Within r²SCAN, orthorhombic Ni₄GaB in Immm is found to have a Ni 3d PDOS per atom integrated over occupied states of 8.8, a centre of gravity of the occupied Ni 3d states with respect to the Fermi energy of -2.07 eV, a Ga 4s PDOS per atom integrated over occupied states of 1.3, a centre of gravity of the occupied Ga 4s states with respect to the Fermi energy of -7.62 eV, a Ga 4p PDOS per atom integrated over occupied states of 2.6 and a centre of gravity of the occupied Ga 4p states with respect to the Fermi energy of -3.97 eV.
Within r²SCAN, tetragonal Mn₂FeGeN in P4/mmm is found to have a Ge 4p PDOS per atom integrated over occupied states of 3.4, a centre of gravity of the occupied Ge 4p states with respect to the Fermi energy of -3.75 eV, a N 2p PDOS per atom integrated over occupied states of 4.4 and a centre of gravity of the occupied N 2p states with respect to the Fermi energy of -6.40 eV.
tetragonal Ta₂VW₅ in I4/mmm was studied in r²SCAN, where its Ta 5d PDOS per atom integrated over occupied states equals 4.1, its centre of gravity of the occupied Ta 5d states with respect to the Fermi energy equals -2.34 eV, its V 3d PDOS per atom integrated over occupied states equals 3.8, its centre of gravity of the occupied V 3d states with respect to the Fermi energy equals -1.47 eV, its W 5d PDOS per atom integrated over occupied states equals 5.0 and its centre of gravity of the occupied W 5d states with respect to the Fermi energy equals -2.32 eV.
Within r²SCAN, monoclinic Sr₂PbTiO₆ in P2₁/c is found to have an O 2p PDOS per atom integrated over occupied states of 5.1 and an occupied O 2p band center relative to the valence band maximum of -1.59 eV.
CsOsTaO6 in Imma was studied in r²SCAN, where its O 2p PDOS per atom integrated over occupied states equals 4.9 and its centre of gravity of the occupied O 2p states with respect to the Fermi energy equals -3.97 eV.
orthorhombic La₂Te₅ in Cmcm was studied in r2SCAN+rVV10, where its La 5d PDOS per atom integrated over occupied states equals 2.0, its La 4f PDOS per atom integrated over occupied states equals 0.2, its centre of gravity of the occupied La 4f states with respect to the Fermi energy equals -1.72 eV, its Te 5s PDOS per atom integrated over occupied states equals 1.8, its centre of gravity of the occupied Te 5s states with respect to the Fermi energy equals -11.06 eV and its Te 5p PDOS per atom integrated over occupied states equals 4.2.
Within r2SCAN+U, triclinic Mn₃PaO₆ in P1 is found to have a Mn 3d PDOS per atom integrated over occupied states of 5.1, an occupied Mn 3d band center relative to the valence band maximum of -2.92 eV, a Pa 6d PDOS per atom integrated over occupied states of 1.6, an occupied Pa 6d band center relative to the valence band maximum of -4.62 eV, a Pa 5f PDOS per atom integrated over occupied states of 1.5 and an occupied Pa 5f band center relative to the valence band maximum of -2.85 eV.
Within r²SCAN, hexagonal Bi₂Ta₆O₁₉ in P6₃/mcm is found to have an O 2p PDOS per atom integrated over occupied states of 4.9 and a centre of gravity of the occupied O 2p states with respect to the Fermi energy of -3.40 eV.
Within r²SCAN, monoclinic Cs₂PtH₄F₁₀ in P2₁/c is found to have a F 2p PDOS per atom integrated over occupied states of 5.6 and an occupied F 2p band center relative to the valence band maximum of -3.31 eV.
Within r2SCAN+U, monoclinic Cs₃NpO₂Cl₄ in C2/c is found to have an O 2p PDOS per atom integrated over occupied states of 4.4, an occupied O 2p band center relative to the valence band maximum of -3.19 eV, a Cl 3p PDOS per atom integrated over occupied states of 5.6 and an occupied Cl 3p band center relative to the valence band maximum of -2.13 eV.
Within r2SCAN+rVV10, orthorhombic RbZnAuSe₂ in Cmme is found to have a Rb 4p PDOS per atom integrated over occupied states of 6.0, an occupied Rb 4p band center relative to the valence band maximum of -11.57 eV, a Zn 3d PDOS per atom integrated over occupied states of 10, an occupied Zn 3d band center relative to the valence band maximum of -6.89 eV, an Au 5d PDOS per atom integrated over occupied states of 9.6 and an occupied Au 5d band center relative to the valence band maximum of -3.44 eV.
orthorhombic Li₂InSn in Pmmn was studied in r²SCAN, where its In 5s PDOS per atom integrated over occupied states equals 1.4, its centre of gravity of the occupied In 5s states with respect to the Fermi energy equals -5.39 eV, its In 5p PDOS per atom integrated over occupied states equals 2.3, its centre of gravity of the occupied In 5p states with respect to the Fermi energy equals -2.88 eV, its Sn 5s PDOS per atom integrated over occupied states equals 1.5 and its centre of gravity of the occupied Sn 5s states with respect to the Fermi energy equals -7.26 eV.